DFT results

Pd(111) (clean surface), surface Pd atom (bonded to 9 Pd, and to C and W of the adsorbate; level with the adsorbate-free surface's top heavy atom) beside reacted W(CO)6 (split into C5O5W (on Pd) and CO (on Pd)), 0.95 nm⁻² coverage by PBEsol ΔSCF on r2SCAN+rVV10 geometries (remark: its lab check passed, but had no case like this; other products may be lower) => Pd 3d5/2 binding energy (referenced to the Fermi level, calibrated to one measured line) 335.73 eV, Pd 3d5/2 core-level shift with respect to the substrate line 0.65 eV